Calculations on a (110)-oriented surface of Hf3MnN in Cmcm, #63 (9.3-Å-thick slab) with HISS yield a calculated band gap of 0.00 eV. Calculations on NaBa2O6I in I4/mmm, #139 with HSE06 yield a calculated largest gap near EF of 4.359 eV and a calculated energy gap between occupied and unoccupied states of 4.359 eV. Calculations on As replacing Te (site 1 of 2) in ScInTe2 in R3m, #160 (1-in-14 replacement) with SG4 (remark: doubtful: it includes the strain energy of another functional's geometry) yield a substitution energy E_sub of 0.62 eV. Calculations on a (010)-oriented surface of PbCdOCl2 in P21/c, #14 (6.0-Å-thick slab) with HSE06 yield a surface energy γ of 0.13 J/m2. With PBEsol+DMFT, we obtain for TiGa13Al2As16 in R3, #146 a long-time d-shell moment in the paramagnet (maximum over sites) of 0.813 μ_B and a maximum instantaneous local moment of a d shell of 1.629 μ_B. Calculations on a (010)-oriented surface of CuPbAsO4 in P-1, #2 (11.4-Å-thick slab) with r2SCAN+SOC (remark: doubtful: it includes the strain energy of another functional's geometry) yield a surface energy γ of 0.29 J/m2. With r²SCAN, we obtain for a (100)-oriented surface of InGa4Sb5 in Imm2, #44 (8.8-Å-thick slab) an ionization potential (IP) of 4.75 eV. Calculations on a (11-20)-oriented surface of Hf2ZnC in R-3m, #166 (9.7-Å-thick slab) with MS-B86bl yield an electron work function of 3.11 eV.